Compound, Functional, Remark, Single-path rate of terrace migration by hopping at 25 °C [s⁻¹], Single-path rate of terrace migration by hopping at 100 °C [s⁻¹]
adsorbed Zn monomer at a type-B step (triangular microfacet) on Ir(111), transition-state theory on RPBE with r²SCAN+rVV10's prefactor, the same calculation in r2SCAN+rVV10 missed its lab check on barriers, 2.1e+10, 5.3e+10
Sn monomer at an A step (square microfacet) on Rh(111), transition-state theory on r²SCAN+rVV10 with PBEsol's prefactor, this method missed its lab check on barriers; the slab's magnetism may be an artefact, 9.8e+09, 2.7e+10